* H2 adsorbate on an unpassivated Si0.5Ge0.5(100) substrate, p(2×2) buckled-dimer reconstruction, molecularly adsorbed at 0.82 per nm²: r²SCAN+rVV10 (remark: one random arrangement of the alloy) shortest nonbonded distance from adsorbate H to surface Si 3.34 Å, largest change in H-H bond length on adsorption 0.005 Å
* CH4 adsorbed on α-quartz SiO2(0001) with 9.7 geminal silanols per nm², coverage 0.70 per nm², intact: r²SCAN+rVV10 shortest nonbonded distance from adsorbate H to surface Si 3.06 Å, largest change in C-H bond length on adsorption 0.001 Å
* SiH2(NEt2)2 adsorbed on Si(110), with one H on each top Si atom, molecularly adsorbed at 0.60 per nm²: r²SCAN+rVV10 shortest nonbonded distance from adsorbate H to surface Si 3.19 Å
* SiMe3(NHSiMe3) adsorbed on bare CoSi2(111), ending in a Si-Co-Si trilayer, molecularly adsorbed at 0.91 per nm²: r²SCAN+rVV10 shortest nonbonded distance from adsorbate H to surface Si 2.94 Å